First-principles data

| formula | symmetry | system | method | remark | result |
|---|---|---|---|---|---|
| PbSnCdSe3 | C2 | - | mBEEF | - | calculated band-gap energy 0.16 eV |
| TaNb4Cu4Si4 | I4/m | neutral Si-site vacancy, 26-atom simulation cell | DFT-r2SCAN | - | average outward breathing displacement of the defect's nearest neighbours -0.045 Å; maximum atomic displacement in the host lattice 0.139 Å |
| RbCdBiBr6 | P312 | - | HSE06+BSE | - | binding energy of the lowest Q = 0 exciton 1.037 eV; lowest optically allowed excitonic transition energy 3.494 eV; n(589 nm) with excitonic effects 2.186 |
| NbTi2Sn2S10 | C2/m | - | r2SCAN+D3(BJ) | - | formation energy -1.07 eV/atom |
| Nb3B4 | C2/m | Zr-for-Nb substitution (7-fold site), on 1 of 15 sublattice sites | DFT-r2SCAN | - | substitutional energy 0.00 eV |
| AuAgPd2In2 | Cm | - | DFT-PBEsol | - | density of states within about 0.4 eV of the Fermi energy 0.356 states/eV per atom |
| disilicon carbide (Si2C) | I4_1/amd | - | HSE03 | - | calculated band-gap energy 0.00 eV |
| Cd2Zn2SeTe3 | P-4m2 | Cl-for-Te substitution (next to 2 Cd and 2 Zn), on 1 of 12 sublattice sites | rev-vdW-DF2 | doubtful: it includes the strain energy of another functional's geometry | substitutional energy 0.08 eV |